First-principles data

Task: estimate the r2SCAN+rVV10 result for the reaction Si-N + NH3 → Si-NH2 + H-N of one molecule with one Si-N bond in Si$_{4}$O$_{5}$N$_{2}$ in the amorphous state (for one typical Si–N bond of length 1.76 Å, Si bound to 3 O and 1 N, departing N bound to 3 Si, Si–N–Si angles of 111° and 119° to this bond) (remark: barely checked against measurements; a learned potential made the glass; probably about 0.2 eV too low, to judge by coupled cluster on molecules; a higher saddle may lie on the way).
Answer: transition-state energy (relative to the free gas and the empty glass) 2.49 eV and activation barrier (from the molecule's lowest state beside the bond) 2.58 eV

Q: What does HSE06 ΔSCF on r2SCAN+rVV10 geometries give for an O atom (in C5HF6O2; bonded to C, and to Zn of the surface) of reacted hexafluoroacetylacetone (enol) (split into C5HF6O2 (on In and Zn) and H (on O)) on pristine am-InGaZnO$_{4}$ surface (coverage = 0.86/nm2) (remark: its lab check passed, but had no case like this; one small patch, and a learned potential made the glass; other products may be lower)?
A: The core-level O 1s binding energy (from the vacuum level of the adsorbate-free surface, calibrated to one measured line) is 538.35 eV and the core-level O 1s binding-energy shift (relative to the substrate's own line) is 2.31 eV.

Task: estimate the HSE06-D3(BJ)//r2SCAN+rVV10 result for the reaction [C2H2N3]H* + MoCl5 → [C2H2N3]MoCl4* + HCl at a full inhibitor layer of 1,2,4-triazole (bound by triazole + OH* → C2H2N3* + H2O; 2.7 per nm²), less one molecule per cell, on amorphous Al2O3 with 7.2 OH per nm² (1.11 nm² cell) (remark: not checked against measurements; an unconfirmed saddle; one patch of a glass that a learned potential made; the slab has a lower form).
Answer: transition-state energy (relative to the separated reactants) 1.41 eV and activation barrier (from the adsorbed state) 3.30 eV

Task: estimate the B2GP-PLYP-D3(BJ)//ωB97X-D3(BJ) result for the gas-phase electron-impact dissociative ionization e + AlClBr$_{2}$ → AlBr$_{2}$⁺ + Cl + 2e (remark: not checked against measurements).
Answer: thermochemical threshold energy at 0 K 12.34 eV

Q: What does r2SCAN give for titanium segregated at the Ru(0001)∥Ta-terminated WC-type TaN(0001) coincidence interface (one solute per 1.01 nm² of interface, lattice-matched at 16:13 surface cells with a 13.9° twist, mismatch strain of 2.2% and 2.2% taken up by TaN) (remark: not checked against measurements; an idealized interface, with no sites tried inside the TaN)?
A: The segregation energy from a substitutional site in bulk Ru (negative if bound) (most stable site) is -0.21 eV.

Q: What does HSE06 on r2SCAN+rVV10 geometries give for a (0001)-cut slab of B4 (wurtzite, P63mc) ZnO with 4 cationic layers and vacuum on both sides (bare, faces named by its polarization as cut) (remark: not checked against measurements; the film left that phase as it relaxed, and what it became depends on the search)?
A: The excess energy per surface area (mean of both faces, relative to the crystal) is 1.165 J/m², the energy relative to the bulk wurtzite (P63mc) phase is 328.7 meV per cation and the vacuum level at the polarization's positive face minus that at its negative face is 0.00 eV.

Task: estimate the rev-vdW-DF2 result for a monolayer of MoS$_{2}$ atop a polar Al$_{2}$Se$_{3}$ monolayer isostructural with α-In$_{2}$Se$_{3}$ (commensurate 2×2/√3×√3 heterobilayer, twist angle 30°, strain applied to the polar layer, whose dipole points at MoS$_{2}$ on its 4-fold coordinated face) (remark: not checked against measurements).
Answer: interlayer binding energy 16.48 meV/Å², interlayer spacing between the facing atomic planes 3.400 Å and electrostatic potential step (vacuum above minus below) 1.657 V

Task: estimate the r2SCAN on r2SCAN+rVV10 geometries result for reacted SiMe3Cl (split into C2H6Si (on Ru), CH3 (on Ru) and Cl (on Al and Ru)) on pristine RuAl(110) (coverage = 1.00/nm2) (remark: other products may be lower).
Answer: work function with the adsorbate 4.38 eV

Q: What does ωB97M-V//ωB97X-D3(BJ) give for the gas-phase dissociation MoOCl(OMe) → MoCl(OMe) + O (remark: not checked against measurements)?
A: The bond dissociation energy at 0 K is 6.61 eV.

Q: What does transition-state theory on r2SCAN+rVV10 give for the reaction Si-O + HF → Si-F + H-O of one molecule with one Si-O bond in Si$_{2}$N$_{2}$O in the amorphous state (for one representative 1.61 Å Si–O bond, attacked Si coordinated by 3 O and 1 N, leaving O by 2 Si, Si–O–Si angle 122°) (remark: not checked against measurements; a learned potential made the glass; other bonds change too; the highest of 2 saddles; the attacked bond doesn't fully break; no tunnelling or back reaction)?
A: The log10 of the prefactor in s⁻¹ (including the zero-point term, 900 °C) is 12.7.

Task: estimate the r2SCAN+rVV10 result for a single Ru adatom on the Cu(100) surface whose outermost layer is one-quarter Ge (remark: this method missed its lab check on metal adatoms; the adatom is metastable, as it's lower once it enters or rearranges the surface; functionals disagree on its spin; the added element's arrangement is assumed).
Answer: adsorption energy from the free atom (negative if bound) -3.910 eV

Task: estimate the r2SCAN-D4//ωB97X-D3(BJ) result for the gas-phase dissociation SiF(OMe) → SiF + OCH3 (remark: not checked against measurements).
Answer: bond dissociation energy at 0 K 4.74 eV

Task: estimate the r2SCAN with HSE06 band edges result for As on O's site in cubic Sc2O3 [Ia-3] (in the growth that favours it most, with chemical potentials relative to the elements of 0 eV for As and -4.31 eV for O) (remark: not checked against measurements).
Answer: formation energy with Fermi level at valence band top (charge +3) -4.07 eV, formation energy with Fermi level at valence band top (charge +2) -0.76 eV, formation energy with Fermi level at valence band top (charge +1) 1.11 eV, formation energy with Fermi level at valence band top (charge 0) 4.61 eV, formation energy with Fermi level at valence band top (charge -1) 8.09 eV and formation energy with Fermi level in mid gap 3.96 eV

Q: What does ωB97X-D3(BJ) give for gaseous CoH2Cl⁻ (quartet, anion of: chlorodihydridocobalt)?
A: The Co-H distance (center to ligand) is 1.649 Å, the Co-Cl distance is 2.282 Å, the Cl-Co-H angle is 119 degrees and the H-Co-H angle is 120 degrees.

Q: What does r2SCAN+rVV10 give for the reaction O-H* + MoO2Cl2 → O-MoO2Cl* + HCl at a full inhibitor layer of butylphosphonic acid (bound by BuPO3H2 + OH* → PC4H10O3* + H2O; 3.4 per nm²), less one molecule per cell, on a-SiO$_{2}$ with a surface OH coverage of 4.1 per nm² (1.45 nm² supercell) (remark: an unconfirmed saddle; one patch of a glass that a learned potential made; the slab has a lower form)?
A: The reacting H-Cl distance at the transition state is 1.42 Å, the reacting Mo-O distance at the transition state is 2.11 Å, the reacting O-H distance at the transition state is 1.41 Å and the reacting Mo-Cl distance at the transition state is 2.90 Å.

Task: estimate the HSE06 result for tetragonal (P42/nmc) Hf0.5Zr0.5O2 with Sc on 3.12% of the cation sites and Ta on 3.12% of the cation sites (stress-free, one quasi-random Hf15Zr15ScTaO64 cell) (remark: not checked against measurements).
Answer: mean optical permittivity 4.61